[r2SCAN+rVV10] AgPSe (Pnma, #62): shear modulus = 11 GPa, Young's modulus = 30 GPa